Simulation summary

We ran PBEsol+D3(BJ) on B3 ZnO (-4.5% uniaxial strain along [111], other dimensions held) and found that its strain energy E_s is 15.99 meV atom⁻¹ and its uniaxial stress (+ tensile, − compressive) is -9.975 GPa.
When sphalerite (ZnS) (+1.5% biaxial strain in the (001) plane) is calculated with PET-OMat-S (machine-learned potential), the strain energy E_s is 2.472 meV atom⁻¹ and the direction-averaged in-plane stress σ_ip (positive for tension) is 1.324 GPa.
When CdMgS2 (P3m1) (+3% uniaxial strain along [0001], other dimensions held) is calculated with PET-OMAD-S+D3(BJ) (machine-learned potential), the strain energy E_s is 5.732 meV atom⁻¹ and the uniaxial stress (+ tensile, − compressive) is 2.668 GPa.
When IrLaSi3 (I4mm) (+2% biaxial strain in the (001) plane, other dimensions held) is calculated with PET-OMat-S (machine-learned potential), the strain energy E_s is 11.32 meV atom⁻¹ and the direction-averaged in-plane stress σ_ip (positive for tension) is 4.693 GPa.
When CdCl2-type CdBr2 (+2.4% biaxial strain in the (0001) plane) is calculated with rev-vdW-DF2, the strain energy E_s is 5.190 meV atom⁻¹ and the direction-averaged in-plane stress σ_ip (positive for tension) is 1.281 GPa.
When MgGeN2 (P3m1) (-1.5% biaxial strain in the (0001) plane) is calculated with PET-OMAD-S (machine-learned potential), the strain energy E_s is 5.703 meV atom⁻¹ and the direction-averaged in-plane stress σ_ip (positive for tension) is -5.097 GPa.
When SnGeO4 (I-4m2) (-1.5% biaxial strain in the (100) plane) is calculated with rigid-ion Morse (force field), the strain energy E_s is 6.055 meV atom⁻¹ and the direction-averaged in-plane stress σ_ip (positive for tension) is -5.718 GPa.
We ran PET-OMat-S+D3(BJ) (machine-learned potential) on zinc-blende ZnSe (-1% biaxial strain in the (111) plane) and found that its strain energy E_s is 1.797 meV atom⁻¹ and its direction-averaged in-plane stress σ_ip (positive for tension) is -1.300 GPa.
When wurtzite LiI (+4.5% shear strain between [11-20] and [0001]) is calculated with PET-OMat-S (machine-learned potential), the strain energy E_s is 1.025 meV atom⁻¹ and the shear component of the stress tensor is 0.219 GPa.
When C (Fd-3m) (-2% biaxial strain in the (001) plane) is calculated with PET-OMAD-S+D3(BJ) (machine-learned potential), the strain energy E_s is 15.89 meV atom⁻¹ and the direction-averaged in-plane stress σ_ip (positive for tension) is -23.87 GPa.
We ran PBEsol+D3(BJ) on GaAlSb2 (P-4m2) (+2.4% biaxial strain in the (001) plane) and found that its strain energy E_s is 8.069 meV atom⁻¹ and its direction-averaged in-plane stress σ_ip (positive for tension) is 1.864 GPa.
When AlGaP2 (P3m1) (+1% biaxial strain in the (0001) plane) is calculated with PBEsol+D3, the strain energy E_s is 2.423 meV atom⁻¹ and the direction-averaged in-plane stress σ_ip (positive for tension) is 1.890 GPa.
When Mg2SiO4 (Fd-3m) (+1.6% biaxial strain in the (001) plane, other dimensions held) is calculated with PET-MAD-S 1.6 (machine-learned potential), the strain energy E_s is 6.116 meV atom⁻¹ and the direction-averaged in-plane stress σ_ip (positive for tension) is 6.297 GPa.
When face-centered cubic Pd (+0.75% biaxial strain in the (001) plane) is calculated with GFN1-xTB (tight binding), the strain energy E_s is -0.133 meV atom⁻¹ and the direction-averaged in-plane stress σ_ip (positive for tension) is -0.091 GPa.
We ran GFN1-xTB (tight binding) on GeSiC2 (P-4m2) (+2% biaxial strain in the (100) plane) and found that its strain energy E_s is 11.89 meV atom⁻¹ and its direction-averaged in-plane stress σ_ip (positive for tension) is 7.868 GPa.
We ran PET-OMAD-S (machine-learned potential) on NaN3 (R-3m) (+1.6% biaxial strain in the (0001) plane) and found that its strain energy E_s is 0.873 meV atom⁻¹ and its direction-averaged in-plane stress σ_ip (positive for tension) is 0.602 GPa.